DFT results

When bismuth magnesium titanium oxide (Bi2MgTiO6) (R3) is calculated with hybrid DFT (HSE06), the formation energy is -2.1 eV/atom.

When CNTi2 (R-3m) is calculated with DFT (r2SCAN), the formation energy is -1.5 eV/atom.

When lithium nickel silicide (LiNi2Si) (Fm-3m) is calculated with DFT (r2SCAN), the formation energy is -0.5 eV/atom.

We ran r2SCAN+rVV10 on AsAuI (P-1) and found that its formation energy is -0.1 eV/atom.

When Be4S3Te (I-42m) is calculated with r2SCAN+rVV10, the formation energy is -1.0 eV/atom.

We ran r2SCAN+rVV10 on orthorhombic MgSiN2 (Pna21) and found that its formation energy is -1.4 eV/atom.

When InNO8Zn4 (P2_1) is calculated with r2SCAN+rVV10, the formation energy is -1.3 eV/atom.

We ran DFT (r2SCAN) on Ir2Si (Fm-3m) and found that its formation energy is -0.5 eV/atom.

We ran DFT (r2SCAN) on cerium manganese carbide (Ce3MnC3) (Cmcm) and found that its formation energy is -0.3 eV/atom.

When the Ba-Ag compound Ba3Ag8 (P-6m2) is calculated with DFT (r2SCAN), the formation energy is -0.2 eV/atom.

When tantalum molybdenum nitride (TaMo4N3) (P-6m2) is calculated with DFT (r2SCAN), the formation energy is -0.6 eV/atom.

We ran DFT (r2SCAN) on potassium iron phosphide (KFe2P2) (I4/mmm) and found that its formation energy is -0.5 eV/atom.

When Co3Mn7O11 (P21) is calculated with r2SCAN+U, the formation energy is -1.7 eV/atom.

When NiAs-type IrSn (P6_3/mmc) is calculated with r2SCAN+rVV10, the formation energy is -0.3 eV/atom.

We ran DFT (r2SCAN) on Re2CoGaGe4 (P-4n2) and found that its formation energy is 0.1 eV/atom.

We ran DFT (r2SCAN) on lead zirconium molybdenum oxide (PbZrMoO6) (R3m) and found that its formation energy is -2.4 eV/atom.

We ran DFT (r2SCAN) on gallium oxide (GaO) (P6_3/mmc) and found that its formation energy is -1.6 eV/atom.

When Ag5NaO9Si3 (P2_12_12_1) is calculated with DFT (r2SCAN), the formation energy is -1.7 eV/atom.

When platinum silicide (PtSi2) (Cmce) is calculated with rev-vdW-DF2, the formation energy is -0.4 eV/atom.

When the Sc-Fe compound Sc2Fe (P-1) is calculated with DFT (r2SCAN), the formation energy is 0.0 eV/atom.

We ran DFT (r2SCAN) on Hf6N6O6W (R-3) and found that its formation energy is -2.5 eV/atom.

We ran optB86b-vdW on B2Hf2N2Sc (P6_3/mmc) and found that its formation energy is -1.6 eV/atom.

We ran DFT (r2SCAN) on Zr2Nb5Pb (P4/mmm) and found that its formation energy is 0.0 eV/atom.

When TiVC2 (P63/mmc) is calculated with DFT (r2SCAN), the formation energy is -0.7 eV/atom.